Calculated properties

Q: What does r2SCAN give for Tl5IF8 (I-4)?
A: The mean net atomic charge of Tl from Bader analysis is 0.83 e, the mean net atomic charge of I from Bader analysis is 1.87 e and the mean net atomic charge of F from Bader analysis is -0.75 e.

Task: estimate the HSE06 result for monoclinic IrO(Se$_2$O$_5$)(SeO$_3$) (#9).
Answer: calculated band gap 0.98 eV

Task: estimate the r2SCAN result for trigonal CrTi$_3$S$_6$ (#163).
Answer: average volume per atom 17.7 A^3/atom

Task: estimate the r2SCAN+rVV10 result for tetragonal Sr$_2$ScO$_3$Br (#129).
Answer: V$_{zz}$(Sc) 5.56 ×10²¹ V/m², (V$_{xx}$ − V$_{yy}$)/V$_{zz}$ at the Sc site 0.00, unsigned quadrupole coupling constant (QCC) of Sc 29.6 MHz, highest zero-field quadrupole resonance frequency of the Sc nuclei 6.34 MHz, V$_{zz}$(Br) 1.73 ×10²¹ V/m² and (V$_{xx}$ − V$_{yy}$)/V$_{zz}$ at the Br site 0.00